PET-MAD, by classical dynamics gives Zr4SiN2 (space group Cmcm) (temperature: 1600) a mean α$_L$ (300–1600 K) from uMLIP molecular dynamics of 10.2 ppm/°C.

PET-MAD, by classical dynamics predicts that Ti$_4$BN$_2$ (space group Cmcm) (temperature: 1600) has a mean α$_L$ (300–1600 K) from uMLIP molecular dynamics of 9.6 ppm/°C.

PET-MAD, by classical dynamics gives ZrOsSi (space group Pnma) (temperature: 1600) a mean α$_L$ (300–1600 K) from uMLIP molecular dynamics of 8.7 ppm/°C.